First-principles data

DFT-r2SCAN gives a (1 0 0)-oriented InAl₂P₂Sb surface in No. 119 (film thickness 4.1 Å) an electron affinity of 3.36 eV.
DFT-r2SCAN gives the (100) surface of perovskite YGaO3 in Pnma (8.3 Å film) an electron affinity of 3.17 eV.